CaFCl (P63/mmc), La substituting for Ca, 1 in 8
functional: PET-OMat-S (machine-learned potential)
substitutional energy: 0.86 eV

tetragonal SrTiO$_{3}$ (I4/mcm), Sc$_{Ti}$ center, 1 in every 8 substituted
functional: AM05
remark: doubtful: it includes the strain energy of another functional's geometry
substitutional energy: 1.72 eV

Al2O3 (R3m), Cl substituting for O (site 2 of 3), 1 in 21
functional: LDA
remark: doubtful: it includes the strain energy of another functional's geometry
substitutional energy: 6.84 eV

PdAu (P4/nmm), Cu$_{Pd}$ center, 1 in every 16 substituted
functional: LAK
remark: doubtful: it includes the strain energy of another functional's geometry
substitutional energy: -0.17 eV

BaPd$_{2}$P$_{2}$ (Fmmm), As$_{P}$ center (4-fold site), 1 in every 12 substituted
functional: PET-OMat-S (machine-learned potential)
substitutional energy: 0.12 eV

HgCdZn$_{2}$S$_{4}$ (P3m1), Al$_{Zn}$ center (site 2 of 2), 1 in every 8 substituted
functional: PBE+D3(BJ)
remark: doubtful: it includes the strain energy of another functional's geometry
substitutional energy: 0.34 eV

Ge$_{3}$SiO$_{8}$ (C2), In$_{Ge}$ center (site 2 of 2), 1 in every 6 substituted
functional: r2SCAN
substitutional energy: 3.57 eV

Ga$_{3}$AlN$_{2}$P$_{2}$ (Cm), S$_{N}$ center (next to 4 Ga), 1 in every 8 substituted
functional: r2SCAN
substitutional energy: 0.01 eV

Al$_{4}$PAs$_{3}$ (R3m), Ga$_{Al}$ center (site 1 of 4), +3% equibiaxial strain in (0001) ∥ cubic {111}, replacing 1 in every 16
functional: LDA
remark: doubtful: it includes the strain energy of another functional's geometry
substitutional energy: 0.43 eV

alpha-SnS, Br$_{S}$ center, doped at 1 in 16, biaxially strained by +2.4% in the (100) plane
functional: LDA
remark: doubtful: it includes the strain energy of another functional's geometry
substitutional energy: 0.08 eV

HfSn2GeO8 (Immm), Al substituting for Sn, 1 in 4
functional: PET-OMat-S (machine-learned potential)
substitutional energy: -1.29 eV

Cd$_{3}$ZnSeS$_{3}$ (Pmm2), P$_{S}$ center (next to 3 Cd and 1 Zn), 1 in every 12 substituted
functional: PBE
substitutional energy: 2.22 eV

Nb$_{2}$W$_{2}$MoS$_{10}$, Se$_{S}$ center (site 4 of 5) in a sheet, 1 in every 20 substituted
functional: LDA
remark: doubtful: it includes the strain energy of another functional's geometry
substitutional energy: 0.76 eV

Mo$_{2}$SSe$_{3}$ (P3m1), Fe$_{Mo}$ center (next to 6 Se), 1 in every 8 substituted
functional: PBE+D3(BJ)
substitutional energy: 2.26 eV

V6OsGe (Pm-3), Ga substituting for Ge, 1 in 4
functional: PET-OMAD-S (machine-learned potential)
substitutional energy: 0.62 eV

A15 Nb$_{3}$Al (Pm-3n), W$_{Nb}$ center, 1 in every 24 substituted
functional: MACE-MPA-0 (machine-learned potential)
substitutional energy: 0.06 eV

HfSn$_{3}$S$_{8}$ (R-3m), Sb$_{Sn}$ center, 1 in every 6 substituted
functional: PBE
substitutional energy: 0.69 eV

GeSi$_{2}$C$_{2}$Sn (Cm), Sb$_{Si}$ center, 1 in every 10 substituted
functional: r²SCAN+D3(BJ)-ATM
substitutional energy: 2.51 eV

In2GaSeS3 (P3m1), Sb substituting for In (6-fold site), 1 in 8
functional: rev-vdW-DF2
substitutional energy: 1.05 eV

In$_{5}$BN$_{6}$ (P31m), Cd$_{In}$ center (site 2 of 2), 1 in every 15 substituted
functional: BLYP+D3
remark: doubtful: it includes the strain energy of another functional's geometry
substitutional energy: 1.04 eV

In$_{3}$Ga$_{2}$AlP$_{6}$ (Cm), Zn$_{Ga}$ center (site 2 of 2), 1 in every 6 substituted
functional: r2SCAN
remark: doubtful
substitutional energy: 0.87 eV

Cd4Zn2SSe5 (P3m1), Au substituting for Zn (site 2 of 2), 1 in 6
functional: r2SCAN
substitutional energy: 2.47 eV

ThIrGa (P31m), Ag$_{Ir}$ center (next to 3 Ga and 6 Th), 1 in every 9 substituted
functional: r2SCAN
substitutional energy: 1.84 eV

RbYOS (Pmm2), P$_{S}$ center, 1 in every 8 substituted
functional: PBE
remark: doubtful: it includes the strain energy of another functional's geometry
substitutional energy: 2.54 eV

FePdSi4 (R-3m), Ni substituting for Pd, 1 in 4
functional: r2SCAN
substitutional energy: -0.23 eV

SnSi3 (R3), Ga substituting for Sn (site 3 of 3), 1 in 6
functional: PBE
substitutional energy: 0.01 eV

Cd2HgS3 (P3m1), Zn substituting for Hg (site 2 of 2), 1 in 6
functional: MACE-MPA-0 (machine-learned potential)
substitutional energy: -1.27 eV

CaZn$_{2}$Sb$_{2}$ (P-3m1), Al$_{Zn}$ center, 1 in every 12 substituted
functional: PBE
substitutional energy: 0.44 eV

Sn$_{3}$S$_{4}$Se$_{2}$ (P-3m1), Nb$_{Sn}$ center (next to 6 S), 1 in every 12 substituted
functional: PET-OMAD-S+D3(BJ) (machine-learned potential)
substitutional energy: -1.15 eV

Nb$_{2}$CN (Imm2), O$_{N}$ center, 1 in every 8 substituted
functional: r2SCAN
substitutional energy: -2.19 eV

Ge$_{5}$Si$_{3}$ (P3m1), Al$_{Ge}$ center (site 2 of 5), 1 in every 20 substituted
functional: LDA
substitutional energy: 0.39 eV

Ta$_{3}$NbC$_{4}$ (Pm-3m), W$_{Nb}$ center, 1 in every 4 substituted
functional: PET-MAD-S 1.6 (machine-learned potential)
substitutional energy: 1.79 eV